First-principles data

| Formula | Space group | Case | Method | Remark | Total energy with respect to the P3m1 configuration with 17% unlike-atom pairs [meV/atom] |
|---|---|---|---|---|---|
| MgZnO2 | P3m1 | P3m1 order with 33% unlike pairs | PBE+D3(BJ) | doubtful: it includes the strain energy of another functional's geometry | -1.841 |
| GaAl<sub>2</sub>N<sub>3</sub> | P6<sub>3</sub>mc, #186 | - | r2SCAN+rVV10 | doubtful: it includes the strain energy of another functional's geometry | 0.806 |
| Ga2AlSb3 | P63mc | - | PBE | - | 0.675 |
| Ga2AlAs3 | P3m1 | P3m1 order with 33% unlike pairs | PW91 | doubtful: it includes the strain energy of another functional's geometry | 0.735 |
| ordered GaP<sub>0.5</sub>As<sub>0.5</sub> | P3m1, #156 | P3m1 chemical order, 33% hetero-pairs | PBEsol | - | 0.083 |
| Ga4Se3S | P3m1 | P3m1 order with 0% unlike pairs | PBE+D3(BJ) | - | 0.092 |
| Mg<sub>2</sub>ZnO<sub>3</sub> | P6<sub>3</sub>mc, #186 | - | PBEsol | - | -2.657 |
| YSc<sub>3</sub>Al<sub>2</sub>N<sub>6</sub> | P3m1, #156 | P3m1 chemical order, 25% hetero-pairs | PET-OMAD-S (machine-learned potential) | - | 2.225 |